Simulation summary

GeSiC (space group I4̄m2, no. 119), +3% biaxial strain in (001), no Poisson relaxation by r²SCAN -> mean in-plane stress, positive in tension 8.848 GPa
L12 PtCo₃, -0.8% isotropic strain within the (110) plane by PBEsol -> mean in-plane stress, positive in tension -3.980 GPa
calcium orthostannate (space group Pbam, no. 55), +3% biaxial strain in (100), no Poisson relaxation by PBEsol -> mean in-plane stress, positive in tension 8.004 GPa
SrCu2O2 (space group I41/amd), -1.5% biaxial strain in the (100) plane by PBEsol (remark: doubtful) -> mean in-plane stress, positive in tension -2.877 GPa
CoNiSi₂ (cobalt nickel silicide) (space group P2₁, no. 4), +3.6% isotropic strain within the (010) plane by r²SCAN -> mean in-plane stress, positive in tension 11.85 GPa
intermetallic WFe₂Ni (space group P4/mmm, no. 123), +1.6% isotropic strain within the (001) plane by PBEsol -> mean in-plane stress, positive in tension 4.673 GPa
Sr₂CuPd₃P₄ (strontium copper palladium phosphide) (space group P4̄m2, no. 115), +1.5% isotropic strain within the (001) plane by r²SCAN -> mean in-plane stress, positive in tension 2.016 GPa
intermetallic ErTi₂Ga₄ (space group I4/mmm, no. 139), +0.5% isotropic strain within the (001) plane by PBEsol (remark: doubtful: the cell may not be fully relaxed) -> mean in-plane stress, positive in tension 1.455 GPa
intermetallic YPdGa (space group P6̄2m, no. 189), -0.8% isotropic strain within the (0001) plane by r²SCAN -> mean in-plane stress, positive in tension -1.207 GPa
rhombohedral BiAlO3 (space group R3c), +2% biaxial strain in the (10-10) plane, other dimensions held by r²SCAN -> mean in-plane stress, positive in tension 5.629 GPa
CaSb (calcium antimonide) (space group P6₃/mmc, no. 194), +1.5% isotropic strain within the (0001) plane by TPSSh -> mean in-plane stress, positive in tension 1.205 GPa
HgPb₃Se₂Te₂ (space group Cmmm, no. 65), -2.4% isotropic strain within the (010) plane by PBEsol -> mean in-plane stress, positive in tension -3.938 GPa
intermetallic Co₃Pd₅ (space group P4/mmm, no. 123), -3% isotropic strain within the (001) plane by PBEsol -> mean in-plane stress, positive in tension -9.527 GPa
intermetallic Ta₂Co₂Al (space group P4/mbm, no. 127), +3% biaxial strain in (001), no Poisson relaxation by LDA -> mean in-plane stress, positive in tension 13.10 GPa
BaCu₂O₂ (barium copper oxide) (space group I4₁/amd, no. 141), +3% biaxial strain in (001), no Poisson relaxation by PBEsol (remark: doubtful) -> mean in-plane stress, positive in tension 3.953 GPa
Cu₅AuAg₂In₆Sn₂ (space group Fmm2, no. 42), +2.4% biaxial strain in (010), no Poisson relaxation by PBEsol -> mean in-plane stress, positive in tension 3.765 GPa
Ag5Au2 (space group I4/mmm), -2% biaxial strain in the (100) plane by r²SCAN -> mean in-plane stress, positive in tension -3.811 GPa
intermetallic Fe₂Co (space group P3̄m1, no. 164), +1.2% isotropic strain within the (0001) plane by r²SCAN -> mean in-plane stress, positive in tension 4.810 GPa
intermetallic NbFeIrNi (space group Pmmm, no. 47), -3% isotropic strain within the (001) plane by PBEsol -> mean in-plane stress, positive in tension -12.24 GPa
enargite-type copper selenophosphate, -3% biaxial strain in (001), no Poisson relaxation by r²SCAN -> mean in-plane stress, positive in tension -5.776 GPa
NaCl-type terbium monotelluride, +2% biaxial strain in (110), no Poisson relaxation by PBEsol -> mean in-plane stress, positive in tension 2.262 GPa
Na₂CuSbS₄ (space group Amm2, no. 38), +3% biaxial strain in (001), no Poisson relaxation by r²SCAN -> mean in-plane stress, positive in tension 2.127 GPa
CoNiP (space group P4/nmm), -1.5% biaxial strain in the (100) plane by r²SCAN -> mean in-plane stress, positive in tension -6.216 GPa
L21 MnCo₂Ge, +3% biaxial strain in (001), no Poisson relaxation by r²SCAN -> mean in-plane stress, positive in tension 11.81 GPa
In₂Ga₂SeTe₃ (space group R3m, no. 160), -2.4% isotropic strain within the (0001) plane by PBEsol -> mean in-plane stress, positive in tension -1.786 GPa
ordered ZnGa₀.₅Al₀.₅ (space group C2/m, no. 12), +1.2% isotropic strain within the (001) plane by PBEsol -> mean in-plane stress, positive in tension 1.125 GPa
Cd₂Zn₄STe₂Se₃ (space group Cm, no. 8), -3% isotropic strain within the (001) plane by PBEsol -> mean in-plane stress, positive in tension -3.404 GPa
Lu4CuIn3 (space group P4/mmm), +1.6% biaxial strain in the (001) plane by PBEsol -> mean in-plane stress, positive in tension 1.154 GPa
Ba₆SnO₈ (barium tin oxide) (space group Fm3̄m, no. 225), +3% isotropic strain within the (001) plane by r²SCAN -> mean in-plane stress, positive in tension 3.733 GPa
Au5Sn (space group R32), +1.5% biaxial strain in the (0001) plane by PBEsol -> mean in-plane stress, positive in tension 2.359 GPa
Ba₃Be₃As₂PH₃ (space group R3, no. 146), +2.4% biaxial strain in (101̄0), no Poisson relaxation by r²SCAN -> mean in-plane stress, positive in tension 3.038 GPa
GaAlBi2 (space group Pmm2), -1.5% biaxial strain in the (001) plane by r²SCAN -> mean in-plane stress, positive in tension -1.040 GPa